W at the (10-12)[1-210] symmetric tilt grain boundary in hcp Ru, substituting on the most open Ru site, one solute atom per 0.69 nm² by r²SCAN (remark: this method missed its lab check) => ΔE_seg (bulk Ru substitutional reference, negative = exothermic segregation) -0.20 eV